{"compound": "substitutional vanadium (V_W) in free-standing ML 2H-WSe₂ at 4% tensile biaxial strain", "method": "hybrid DFT (HSE06)", "remark": "such sites, shapes and spins missed their lab check", "M_tot (spin only, q = +1) [Bohr magnetons]": 2, "nearest-neighbor distance of the V atom (to Se) in the +1 charge state [angstrom]": 2.55, "Bader charge of the V atom in charge state +1 [e]": 1.32, "M_tot (spin only, q = 0) [Bohr magnetons]": 1, "nearest-neighbor distance of the V atom (to Se) in the 0 charge state [angstrom]": 2.55, "Bader charge of the V atom in charge state 0 [e]": 1.33}
{"compound": "amorphous form of InGaZnO₄", "system": "O atom (neighbours Ga at 1.87 Å (which has 4 O), Ga at 1.93 Å (4 O), Ga at 1.93 Å (4 O)), pristine, quenched model 3, 1 eV broadening, energies calibrated against the measured ZnO peak", "method": "r²SCAN with half a core hole", "remark": "not checked against measurements; a learned potential made the glass", "oxygen K-edge photoabsorption cross section at peak 1 of 3 [Mb]": 1.28, "oxygen K-edge photoabsorption cross section at peak 2 of 3 [Mb]": 0.75, "O K-edge XANES peak cross-section (peak 3 of 3) [Mb]": 0.48}
{"compound": "OH⁻-mediated Ge–Si bond scission in the SiGe model cluster Ge(SiH₃)₂(OH)-SiH₃ in water", "system": "with 3 extra water molecules treated explicitly, 1 mol L⁻¹ etchant, direct pathway involving no adduct", "method": "ωB97M-V/SMD//B3LYP-D4", "remark": "this method missed its lab check", "electronic energy of the pre-reaction complex with respect to the separated reactants [kJ/mol]": -53.2, "Eel(INT, bond broken, new group on the center) − Eel(separated reactants) [kJ/mol]": 11.2, "second-step (H transfer) transition-state electronic energy relative to the reactants at infinite separation [kJ/mol]": 39.2, "electronic energy of the product complex relative to the isolated reactants [kJ/mol]": -53.9}
{"compound": "AlN(101̄0) surface with each top-layer Al capped by one NH₂ and each top-layer N by one H", "system": "band of the N-C stretch of CH3 bonded to N (the 3rd highest in wavenumber of 3 such; 2 modes per cell) at the reacting site after the step N-H* + Hf(NEtMe)4 → N-Hf(NEtMe)3* + HNEtMe, cell area 0.9 nm²", "method": "rev-vdW-DF2", "remark": "the product may have lower forms", "ω_harm (intensity-weighted mean) [cm⁻¹]": 972}
{"compound": "aqueous [Ta(C4H4O6)(OH)3(H2O)]", "system": "distorted octahedral, singlet, ligand bound by 1 alcohol O and 1 carboxyl O, protonated at alcohol O and carboxyl O; ligand, in any protonation state: L-tartrate", "method": "B3LYP-D4/C-PCM with no outer waters", "highest normal-mode frequency (harmonic) [cm⁻¹]": 3822}
{"compound": "an adatom of Bi on free-standing monolayer PdSe2 (pentagonal)", "method": "hybrid DFT (HSE06)", "remark": "such sites, shapes and spins missed their lab check", "out-of-plane height of Bi above the monolayer's outer atomic plane in the 0 charge state [angstrom]": 1.19, "Bader charge of the Bi atom in charge state 0 [e]": 0.74, "M_tot (spin only, q = -1) [Bohr magnetons]": 0.0, "nearest-neighbor distance of the Bi atom (to Se) in the -1 charge state [angstrom]": 2.65, "out-of-plane height of Bi above the monolayer's outer atomic plane in the -1 charge state [angstrom]": 1.26, "Bader charge of the Bi atom in charge state -1 [e]": 0.82}
{"compound": "the reaction cyclo[CCHCHCHCHCH]* → cyclo[CCCHCHCHCH]* + H* on Si-terminated hexagonal MoSi2(10-11)", "method": "rev-vdW-DF2", "remark": "not checked against measurements", "ΔEr (each adsorbed species calculated separately) [eV]": -0.47}
{"compound": "zinc-blende GaP", "space_group": "F-43m", "system": "vacancy of Ga, charge -1, spin 1, about C3v symmetry, nucleus: Ga with 4 P at 2.36 to 2.37 Å, 4.61 Å from the atom with the most spin, mean of 3 alike", "method": "hybrid DFT (HSE06)", "remark": "the isotropic part lacks core polarization", "isotropic hf interaction constant a of ⁶⁹Ga [MHz]": -5.05, "⁶⁹Ga anisotropic hyperfine parameter b (A∥ = a + 2b) [MHz]": -0.13}
{"compound": "a shorted capacitor of wurtzite Al0.67Sc0.33N (0001) between Ti-ended TiN(111) electrodes", "system": "6 cation planes thick, ordered alloy with zigzag chains of the rarer cation, rock-salt TiN strained to fit the film, abrupt single-domain model", "method": "RPBE on r²SCAN+rVV10 geometries", "remark": "not checked against measurements; the electrode is strained by up to 5.6%; the film is so thin that its interfaces distort its middle", "out-of-plane electric field Ez inside the film (negative if antiparallel to P) [MV/cm]": 10.4}
{"compound": "gas-phase dissociation BH(NHMe)2 → B(NHMe)2 + H", "method": "B2GP-PLYP-D3(BJ)//ωB97X-D3(BJ)", "remark": "not checked against measurements", "BDE(0 K) [eV]": 4.51}
{"compound": "the reaction Mo(acac)3* → Mo(CH3C(O)CC(CH3)O)(acac)2* + H* on Mo(110)", "system": "acac: acetylacetonate", "method": "rev-vdW-DF2", "remark": "this method puts whole depositions too far uphill", "ΔEr (each adsorbed species calculated separately) [eV]": -0.32}
{"compound": "P42/nmc ZrO₂ containing 6.25 cation% La, 6.25 cation% Al and compensating vacancies on 3.12% of O sites", "system": "cell and ions relaxed to zero stress, single Zr₂₈La₂Al₂O₆₂ SQS cell", "method": "r²SCAN+rVV10", "remark": "not checked against measurements; the tetragonal cell is distorted, and is tetragonal only on average", "B_VRH [GPa]": 201, "shear modulus (Voigt–Reuss–Hill average) [GPa]": 76}
{"compound": "fcc Cu(001) / fcc Ir(001) interface", "system": "listed from the bottom up, coherent, strained by up to 3.8%, close-packed rows parallel", "method": "PBEsol + Landauer transport", "remark": "the same calculation in r2SCAN missed its lab check; an idealized interface", "area-specific resistance [fΩ m²]": 0.638, "electron reflection coefficient R (mean), bottom Cu side incidence [%]": 30.9, "mean electron reflection probability for incidence from the upper Ir [%]": 65.8, "Landauer–Büttiker conductance per unit area [×10¹⁵ S/m²]": 0.7569}
{"compound": "gas-phase reaction RhCp(CO)(CNMe) → RhCp(CO) + CNMe", "system": "CNMe: methyl isocyanide", "method": "a collision-limit estimate on CCSD(T)//PBE0-D3(BJ)", "remark": "not checked against measurements; a ground state's spin is unsure", "maximum possible log10 k∞ at 200 °C, k∞ in s⁻¹": -8.4, "maximum possible log10 k∞ at 300 °C, k∞ in s⁻¹": -3.9, "maximum possible log10 k∞ at 400 °C, k∞ in s⁻¹": -0.7}
{"compound": "Cu (111), bare", "system": "reaction Ru(tmm)(CO)3 → Ru(tmm)(CO)2* + CO* (Ru(tmm)(CO)3 = tricarbonyl(trimethylenemethane)ruthenium) at a full inhibitor layer of diethyl sulfide (bound by Et2S → C4H9S* + ½ H2; 2.7 per nm²), 1.48 nm² periodic slab, gas held at 10 Pa", "method": "transition-state theory on r²SCAN+rVV10", "remark": "not checked against measurements; the inhibitors move aside, over an unknown barrier; the top may be a constrained point on the way into the layer; with estimated vibrations", "log10 A (s⁻¹), reaction from the adsorbed state, 250 °C": 13.0, "base-10 logarithm of the unimolecular rate constant from the adsorbed state in s⁻¹ at 250 °C": 5.7}
{"compound": "amorphous indium gallium zinc oxide with an atomic ratio of In:Ga:Zn = 1:1:4", "system": "Zn atom (bonded to 4 O; to 3 O without the defect; 3.88 Å from the defect) at an O vacancy holding one H (charge +1; as H on metal; the missing O was bonded to 4 Zn; nearest metals Zn at 2.0 Å, Zn at 2.0 Å, Zn at 2.0 Å, Zn at 3.0 Å and Zn at 3.4 Å)", "method": "DFT (r2SCAN)", "remark": "not checked against measurements; a learned potential made the glass; without the cell's charged background, about 0.2 eV higher per unit of positive charge; with the core hole its sign may differ", "initial-state contribution to the Zn 1s binding energy shift from the average over Zn atoms in the defect-free film [eV]": 0.60, "initial-state ΔBE(Zn 1s) vs. the same atom without the defect [eV]": -0.52}
{"compound": "zinc-blende SiGe", "system": "Zn interstitial, chemically ordered alloy, total spin moment of 1 μ_B in the +1 charge state and 0 μ_B in the 0 charge state", "method": "DFT (r2SCAN)", "mass-weighted displacement ΔQ between charge states +1 and 0 [amu^½ Å]": 0.48, "largest atom displacement on changing charge state, +1/0 [angstrom]": 0.02}
{"compound": "Σ35 (513)[11-2] symmetric tilt grain boundary in CsCl-type IrAl", "method": "DFT (r2SCAN)", "radius of the largest interstitial hole, to the nearest nucleus [angstrom]": 2.19}
{"compound": "dissociative ionization of gaseous In(SH)₂ by electron impact to give In(SH) + SH⁺ + 2 e⁻", "method": "ωB97M-V//ωB97X-D3(BJ)", "remark": "not checked against measurements", "0 K thermochemical limit for the reaction [eV]": 11.79}
{"compound": "hydroxylated monoclinic HfO2(-111), with 2.3 terminal OH and 2.3 bridging OH per nm²", "system": "Hf atom (in C3H9HfO3; bonded to 3 O, and to 2 O of the surface) of the adsorbed product of the step O-H* + Hf(OMe)4 → O-Hf(OMe)3* + MeOH, coverage 0.76 per nm²", "method": "r²SCAN ΔSCF on r²SCAN+rVV10 geometries", "remark": "its lab check passed, but had no case like this; the product may have lower forms; less sure for a transition metal in a compound", "hafnium 4f7/2 core-electron binding energy shift (ΔCEBE) from the same level in the substrate [eV]": -0.01, "Hf 4f7/2 initial-state shift vs. the substrate line [eV]": -0.37, "final-state contribution to the Hf 4f7/2 core-level shift relative to the substrate peak [eV]": 0.36}
{"compound": "dissociation of AlH(AsH₃)⁺ into AlH and AsH₃⁺ in the gas phase", "method": "ωB97M-V//ωB97X-D3(BJ)", "remark": "not checked against measurements", "E_diss at 0 K [eV]": 2.74}
{"compound": "Σ3(110)/(114)[11̄0] asymmetric tilt GB in diamond cubic Ge", "method": "DFT (r2SCAN)", "remark": "not checked against measurements", "bulk W_sep on the GB planes [J/m²]": 2.56}
{"compound": "the reaction Ni(Me-amd)2* → Ni(CH3NC(CH3)NCH2)(Me-amd)* + H* on Ni/Si-terminated NiSi(111)", "system": "Me-amd: N,N'-dimethylacetamidinate", "method": "rev-vdW-DF2", "remark": "this method missed its lab check", "reaction barrier measured from the adsorbed reactant [eV]": 1.41, "ETS relative to the gas-phase reactant [eV]": -3.47}
{"compound": "L12 Ag₃Mg", "system": "(001)-oriented single crystal, current in the (001) plane at 90° to [100], completely diffuse boundary scattering at the surfaces", "method": "r²SCAN + a Boltzmann size-effect model", "remark": "not checked against measurements; its bulk resistivity comes from a calculation that missed its lab check", "295 K resistivity of a 5 nm-thick film [μΩ·cm]": 8.19, "295 K resistivity of a 10 nm-thick film [μΩ·cm]": 5.97, "295 K resistivity of a 20 nm-thick film [μΩ·cm]": 4.63}
{"compound": "bare (0001)-oriented cobalt surface", "system": "surface Co atom (bonded to 9 Co, and to Mo of the adsorbate; level with the adsorbate-free surface's top heavy atom) beside reacted Mo(CO)6 (split into C5MoO5 (on Co) and CO (on Co)), adsorption density 1.19 nm⁻²", "method": "r²SCAN on r²SCAN+rVV10 geometries", "remark": "other products may be lower", "Bader atomic charge q(Co) in the electronic ground state [e]": -0.03, "QTAIM charge of Co in the presence of the core hole, including the hole's charge [e]": -0.13, "on-site spin magnetic moment μs of Co (ground state, no core hole) [Bohr magnetons]": 1.85, "local spin moment ms(Co) with the core hole present [Bohr magnetons]": 0.49}
{"compound": "amorphous indium gallium zinc oxide with an atomic ratio of In:Ga:Zn = 1:4:1", "system": "Ga atom (bonded to 5 O; 2.39 Å from the defect) at an O vacancy holding one H (charge -1; as H on metal; the missing O was bonded to 3 Ga; nearest metals Ga at 1.8 Å, Ga at 2.2 Å, Ga at 2.4 Å, Ga at 2.8 Å and Zn at 3.2 Å)", "method": "DFT (r2SCAN)", "remark": "such values missed their lab check; a learned potential made the glass; it may ionize in a larger cell; metals trap two of the electrons, and in HSE06 such forms are almost never as stable as charge +1", "⁷¹Ga C_Q [MHz]": 19.6, "asymmetry parameter η of the electric field gradient tensor": 0.86}
{"compound": "bare TiSi₂ (001) substrate (C54 phase)", "system": "C atom (bonded to 3 H and C) of intact adsorbed EtSH, adsorption density 0.64 nm⁻²", "method": "r²SCAN+rVV10", "remark": "the thin slab distorts; the surface is metastable, as it has a lower form", "carbon–hydrogen bond length [angstrom]": 1.09, "bonded C–C distance [angstrom]": 1.52, "z coordinate relative to the highest non-hydrogen atom of the slab without adsorbate [angstrom]": 4.8}
{"compound": "IrSi", "space_group": "Pnma", "system": "Si-rich by 0.2 at.%", "method": "RPBE + transition-state theory with r²SCAN vibrations", "remark": "the same calculation in r2SCAN missed its lab check on diffusion in compounds; the perfect crystal would probably distort at 0 K; a lower path may exist; the crystal distorts easily, so it may depend on the cell; may not be converged with the cell's size", "activation energy for net-transport (not tracer) diffusion of Ir along the a axis at 300 °C [eV]": 2.78, "log₁₀ of the a-axis Ir diffusivity for net mass transport (not the tracer diffusivity) in cm²/s at 100 °C": -41.1, "log₁₀ of the a-axis Ir diffusivity for net mass transport (not the tracer diffusivity) in cm²/s at 300 °C": -27.9, "log₁₀ of the a-axis Ir diffusivity for net mass transport (not the tracer diffusivity) in cm²/s at 400 °C": -24.3}
{"compound": "C40 TaSi₂", "system": "(112̄0) surface orientation, [0001] transport direction, no grain boundaries, purely diffuse surface scattering", "method": "r²SCAN + a Boltzmann size-effect model", "remark": "not checked against measurements; its bulk resistivity comes from a calculation that missed its lab check", "295 K resistivity of a 5 nm-thick film [μΩ·cm]": 30.7, "295 K resistivity of a 10 nm-thick film [μΩ·cm]": 25.4, "295 K resistivity of a 20 nm-thick film [μΩ·cm]": 22.9}
{"compound": "SiO₂ film on the Si(111) substrate", "system": "O atom (bonded to 2 Si at 1.60 to 1.75 Å with an angle of 116°; 2.3 Å from the defect's centre; 1.0 Å into the amorphous SiO2 from the interface) at interstitial H (charge -1; 0.6 Å into the amorphous SiO2 from the interface) in a stack", "method": "PBEsol ΔSCF on HSE06 geometries", "remark": "atoms' shifts narrowly missed their lab check; one small model of the interface", "O 1s core-level shift relative to the same atom in the defect-free structure [eV]": -1.39, "O 1s initial-state shift referenced to the same atom without the defect [eV]": -1.15, "O 1s ΔBE, final-state part (with defect minus without, same atom) [eV]": -0.24}
{"compound": "gas-phase reaction Si(allyl)(OMe)3 → Si(OMe)3 + allyl", "method": "a collision-limit estimate on ωB97M(2)//PBE0-D3(BJ)", "remark": "not checked against measurements", "maximum possible log10 k∞ at 200 °C, k∞ in s⁻¹": -18.5, "maximum possible log10 k∞ at 300 °C, k∞ in s⁻¹": -11.9, "maximum possible log10 k∞ at 400 °C, k∞ in s⁻¹": -7.2}
{"compound": "bare cubic TaN(100), distorted", "system": "surface Ta atom (bonded to 5 N, and to C of the adsorbate; 0.7 Å below the adsorbate-free surface's top heavy atom) beside reacted SiMe3(NHSiMe3) (split into C3H10NSi (on Ta) and C3H9Si (on Ta)), coverage 0.65 per nm²", "method": "r²SCAN ΔSCF on r²SCAN+rVV10 geometries", "remark": "its lab check passed, but had no case like this; the thin slab distorts; the surface is metastable, as it has a lower form; the slab is probably too thin, so it may be 0.4 eV off; other products may be lower", "tantalum 4f7/2 core-electron binding energy shift (ΔCEBE) from the same level in the substrate [eV]": -0.09, "Ta 4f7/2 initial-state shift vs. the substrate line [eV]": -0.17, "final-state contribution to the Ta 4f7/2 core-level shift relative to the substrate peak [eV]": 0.08}